* AgCO3 in R-3c, +3% biaxial strain in the (0001) plane: OFR2 electronic DOS in a window of about ±0.2 eV centered on the Fermi energy 0.477 states/eV per atom, E(ε) − E(0) 7.248 meV atom⁻¹, average of the two in-plane principal stresses (tension taken as positive) 3.649 GPa